ZrMn6AlIn3Sn2 (P-6m2)
functional: BEEF-vdW
remark: doubtful: it includes the strain energy of another functional's geometry
energy of mixing from ZrMn6AlSn5 and ZrMn6AlIn5 in the P-6m2 structure: 37.52 meV/atom

ZrMn6AlIn4Sn (P-6m2)
functional: BEEF-vdW
remark: doubtful: it includes the strain energy of another functional's geometry
energy of mixing from ZrMn6AlSn5 and ZrMn6AlIn5 in the P-6m2 structure: 18.21 meV/atom